Task: estimate the HSE06 ΔSCF on r2SCAN+rVV10 geometries result for an F atom (bonded to Hf of the surface; accepting an H bond from O; one of 2 alike) of reacted F2 (split into 2 × F (on Hf)) on hydroxylated monoclinic HfO2(-111), with 2.3 terminal OH and 2.3 bridging OH per nm² (coverage 0.76 per nm²) (remark: its lab check passed, but had no case like this; other products may be lower).
Answer: core-level F 1s binding energy (from the vacuum level of the adsorbate-free surface, calibrated to one measured line) 689.11 eV

Q: What does PBEsol ΔSCF on r2SCAN+rVV10 geometries give for an F atom (bonded to Cl, and to Al of the surface) of intact adsorbed ClF3 on bare alpha-Al2O3 (0001) (coverage 0.73 per nm²) (remark: its lab check passed, but had no case like this; at best metastable, as a reacted form is lower; less sure, as electrons probably drifted into a level that the hole pulls down)?
A: The core-level F 1s binding energy (from the vacuum level of the adsorbate-free surface, calibrated to one measured line) is 691.23 eV.